DFT results

Calculations on 1L-NbOCl2 in the NbOI2-type phase (at +4% biaxial strain, uniform polarization reversal at fixed lattice, s is the path length over all atoms) with r2SCAN+rVV10 (remark: not checked against measurements) yield a polar displacement of the metals along the metal-oxygen chain axis at s = 0.07 Å of 0.23 Å, a polar displacement of the metals along the metal-oxygen chain axis at s = 0.16 Å of 0.17 Å, a polar displacement of the metals along the metal-oxygen chain axis at s = 0.24 Å of 0.12 Å, a polar displacement of the metals along the metal-oxygen chain axis at s = 0.35 Å of 0.04 Å and a polar displacement of the metals along the metal-oxygen chain axis at s = 0.47 Å of 0.00 Å.